First-principles data

Calculations on the (001) face of TaV5W6 in Immm (6.5 Å thick film) with r²SCAN yield a workfunction of 4.91 eV.

With GGA-PBEsol, we obtain for the (100) surface of MgScZr in P4/nmm (8.0 Å film) a workfunction of 3.33 eV.

Calculations on the (001) face of Pd6CuAl2 in Fmmm (18.2 Å thick film) with r²SCAN yield a workfunction of 4.81 eV.

With rev-vdW-DF2, we obtain for the (101) face of ordered Ba0.8Sr0.2Zn in P4/mmm (11.6 Å thick film) a workfunction of 3.03 eV.

Calculations on a (311) slab of Ag (≈10 Å thick, Ag → Al substitution at the outermost Ag sites) with r2SCAN-L yield a workfunction of 4.35 eV.

Calculations on the (110) face of CrFeSi in F-43m (13.1 Å thick film) with r²SCAN yield a workfunction of 4.67 eV.

Calculations on the (100) surface of AuCu2Zn in I4/mmm (3.8 Å film) with GGA-PBEsol yield a workfunction of 4.76 eV.

With GGA-PBEsol, we obtain for the (110) face of Rh3Pt in P4/mmm (5.7 Å thick film) a workfunction of 5.22 eV.

Calculations on the (10-10) face of Hf6VAs2 in P-62m (12.7 Å thick film) with r2SCAN+SOC yield a workfunction of 3.69 eV.

With HSE06, we obtain for the (001) surface of Co2Pd3Ni4 in C2/m (11.0 Å film) a workfunction of 4.61 eV.

Calculations on the (100) surface of CoSn4 in P4/nbm (12.4 Å film) with LDA yield a workfunction of 4.34 eV.

With GGA-PBEsol, we obtain for the (10-10) face of Y3PdIn2Al3 in P-62m (12.3 Å thick film) a workfunction of 3.52 eV.